Calculated properties

Formula & Space group & System & Theory & Remark & Onset of strong absorption (10 per μm) [eV] & Reflectance at 589 nm [%] & Refractive index at 589 nm & Extinction coefficient at 589 nm & Refractive index at 193 nm & Extinction coefficient at 193 nm \\
\hline
Ca2RhZnO6 & C2/m & at 2.5 GPa & r²SCAN & - & 0.759 & 21.01 & 1.702 & 1.148 & 1.361 & 0.751 \\
Al₄B₂N₂As₃P & P1, triclinic & P = 15 GPa & evGW0@r2SCAN & doubtful & 3.300 & 25.45 & 3.034 & 0.072 & 3.025 & 2.437 \\
MgZnHfO4 & Cm & - & r2SCAN0 & - & 7.148 & 7.519 & 1.756 & 0.000 & 2.072 & 0.040 \\
Li3AsO4 & P-43n & -3% biaxial strain in the (001) plane & PBE0-1/3 & - & 8.542 & 5.475 & 1.611 & 0.000 & 1.747 & 0.000 \\